Computed values

compound; space group; functional; Drude plasma frequency [eV]; r.m.s. Fermi speed [×10⁵ m/s]; product of electrical resistivity ρ and carrier mean free path λ [×10⁻¹⁶ Ω m²]; smallest intraband plasma frequency [eV]; ħω_p (max) [eV]; ρ × λ (best axis) [×10⁻¹⁶ Ω m²]
Ba4AgIn2; I4/mmm; DFT-r2SCAN; 2.54; 3.76; 31.1; 2.44; 2.58; 30.2
Ca4RhSn; No. 15; DFT-r2SCAN; 1.55; 2.68; 60.8; 1.25; 1.90; 47.3